Calculated properties

| Compound | Symmetry | Functional | Result | lab value |
|---|---|---|---|---|
| SrRhF6 | R-3 | HSE | calculated min. direct gap 2.37 eV | - |
| SrLa2 | P-3m1 | r²SCAN | calculated energy gap 0.00 eV | - |
| AgPd(IO3)3 | P-1 | r²SCAN | me* 4.80 m_e | - |
| Y3Zn2 | P4/mbm | r²SCAN | formation energy from the elements -0.27 eV/atom | - |
| C12H8CoN4O2 | P2_1/c | r²SCAN+rVV10 | N 2p orbital occupancy per atom 3.3; mean energy of the filled nitrogen 2p states measured from the valence band edge -5.13 eV; H 1s orbital occupancy per atom 0.6; mean energy of the filled hydrogen 1s states measured from the valence band edge -6.97 eV | - |
| Co7(TeO3)4Br6 | C2/c | r²SCAN+U | C46 -7.2 GPa | - |
| TeSe | P1 | GW (G0W0 from r²SCAN) | calculated energy gap 0.97 eV | Se0.5Te0.5 (alloy, P3121): optical gap = 0.75 eV (approximate, nominal composition, optical absorption) |
| Mn2Ni4GaAl | P4/mmm | r²SCAN | N(EF) 0.38 per eV per atom | - |